Simulation summary

When NbS2F2 (P-1) (at a temperature of 300 K) is calculated with r2SCAN+rVV10, the grain-interior phonon thermal conductivity parallel to a at 100 nm grain size is 8.2 W/(m·K), the single-grain lattice thermal conductivity κ_l (b axis, 100 nm grain) is 12 W/(m·K) and the c-axis κ_ph within one 100 nm crystallite is 3.0 W/(m·K). When NiSn(PO4)2 (P21/m) (at a temperature of 300 K) is calculated with r2SCAN+U, the grain-interior phonon thermal conductivity parallel to a at 100 nm grain size is 4.4 W/(m·K), the single-grain lattice thermal conductivity κ_l (b axis, 100 nm grain) is 5.1 W/(m·K) and the c-axis κ_ph within one 100 nm crystallite is 3.6 W/(m·K). We ran r2SCAN on BaGa4O7 (Pmn21) (at 300 K) and found that its grain-interior phonon thermal conductivity parallel to a at 100 nm grain size is 1.1 W/(m·K), its single-grain lattice thermal conductivity κ_l (b axis, 100 nm grain) is 1.3 W/(m·K) and its c-axis κ_ph within one 100 nm crystallite is 1.5 W/(m·K). When Ca2Bi (I4/mmm) (at 300 K) is calculated with r2SCAN+rVV10, the grain-interior phonon thermal conductivity parallel to a at 100 nm grain size is 2.2 W/(m·K), the single-grain lattice thermal conductivity κ_l (b axis, 100 nm grain) is 2.2 W/(m·K) and the c-axis κ_ph within one 100 nm crystallite is 1.3 W/(m·K). When the potassium neodymium telluride KNdTe4 (P4/nbm) (at a temperature of 300 K) is calculated with r2SCAN+rVV10, the grain-interior phonon thermal conductivity parallel to a at 100 nm grain size is 1.3 W/(m·K), the single-grain lattice thermal conductivity κ_l (b axis, 100 nm grain) is 1.3 W/(m·K) and the c-axis κ_ph within one 100 nm crystallite is 0.46 W/(m·K). We ran r2SCAN+U on infinite-layer SrFeO2 (P4/mmm) (at a temperature of 300 K) and found that its grain-interior phonon thermal conductivity parallel to a at 100 nm grain size is 6.5 W/(m·K), its single-grain lattice thermal conductivity κ_l (b axis, 100 nm grain) is 6.5 W/(m·K) and its c-axis κ_ph within one 100 nm crystallite is 4.1 W/(m·K). When the gadolinium copper oxide GdCu2O4 (C2/c) (at a temperature of 300 K) is calculated with r2SCAN, the grain-interior phonon thermal conductivity parallel to a at 100 nm grain size is 7.2 W/(m·K), the single-grain lattice thermal conductivity κ_l (b axis, 100 nm grain) is 8.3 W/(m·K) and the c-axis κ_ph within one 100 nm crystallite is 7.2 W/(m·K). When the copper zinc titanium sulfide Cu2ZnTiS4 (I-42m) (at a temperature of 300 K) is calculated with r2SCAN, the grain-interior phonon thermal conductivity parallel to a at 100 nm grain size is 3.0 W/(m·K), the single-grain lattice thermal conductivity κ_l (b axis, 100 nm grain) is 3.0 W/(m·K) and the c-axis κ_ph within one 100 nm crystallite is 2.7 W/(m·K). When LiMn(CO3)2 (P-1) (at a temperature of 300 K) is calculated with r2SCAN+U, the grain-interior phonon thermal conductivity parallel to a at 100 nm grain size is 6.5 W/(m·K), the single-grain lattice thermal conductivity κ_l (b axis, 100 nm grain) is 4.5 W/(m·K) and the c-axis κ_ph within one 100 nm crystallite is 3.4 W/(m·K). We ran r2SCAN+rVV10 on the calcium yttrium bismuth selenide CaYBiSe4 (P2/m) (at a temperature of 300 K) and found that its grain-interior phonon thermal conductivity parallel to a at 100 nm grain size is 2.2 W/(m·K), its single-grain lattice thermal conductivity κ_l (b axis, 100 nm grain) is 3.2 W/(m·K) and its c-axis κ_ph within one 100 nm crystallite is 1.7 W/(m·K). We ran r2SCAN+rVV10 on Sr3AsP (P21/c) (at a temperature of 600 K) and found that its grain-interior phonon thermal conductivity parallel to a at 100 nm grain size is 0.83 W/(m·K), its single-grain lattice thermal conductivity κ_l (b axis, 100 nm grain) is 0.66 W/(m·K) and its c-axis κ_ph within one 100 nm crystallite is 0.80 W/(m·K). When the chromium tin iridium oxide CrSnIrO6 (P42nm) (at a temperature of 300 K) is calculated with r2SCAN+U, the grain-interior phonon thermal conductivity parallel to a at 100 nm grain size is 14 W/(m·K), the single-grain lattice thermal conductivity κ_l (b axis, 100 nm grain) is 14 W/(m·K) and the c-axis κ_ph within one 100 nm crystallite is 14 W/(m·K). We ran r2SCAN on the lutetium yttrium oxide LuY15O24 (C2) (at a temperature of 600 K) and found that its grain-interior phonon thermal conductivity parallel to a at 100 nm grain size is 3.4 W/(m·K), its single-grain lattice thermal conductivity κ_l (b axis, 100 nm grain) is 3.6 W/(m·K) and its c-axis κ_ph within one 100 nm crystallite is 3.6 W/(m·K). We ran r2SCAN+rVV10 on BiAlO3 (R-3) (at 600 K) and found that its grain-interior phonon thermal conductivity parallel to a at 100 nm grain size is 5.7 W/(m·K), its single-grain lattice thermal conductivity κ_l (b axis, 100 nm grain) is 5.7 W/(m·K) and its c-axis κ_ph within one 100 nm crystallite is 0.84 W/(m·K). When MgMnV(PO4)2F2 (P-1) (at a temperature of 600 K) is calculated with r2SCAN+U, the grain-interior phonon thermal conductivity parallel to a at 100 nm grain size is 2.4 W/(m·K), the single-grain lattice thermal conductivity κ_l (b axis, 100 nm grain) is 3.6 W/(m·K) and the c-axis κ_ph within one 100 nm crystallite is 2.8 W/(m·K). When OsSbSe (P21/c) (at 600 K) is calculated with r2SCAN, the grain-interior phonon thermal conductivity parallel to a at 100 nm grain size is 6.5 W/(m·K), the single-grain lattice thermal conductivity κ_l (b axis, 100 nm grain) is 5.8 W/(m·K) and the c-axis κ_ph within one 100 nm crystallite is 6.3 W/(m·K).